DFT results

intermediate 1 for oxidative attack of Br2 on the In-Sb bond of In(OH)2(H2O)-SbH2 (InSb model cluster) in aqueous solution, 3 further explicit waters, etchant at 1 mol/L, multistep oxidation; at this point: with the bond whole and no new group other than water on the metal after the oxidant has split by B3LYP-D4/C-PCM → In-Sb distance (bond to the leaving group) 3.206 Å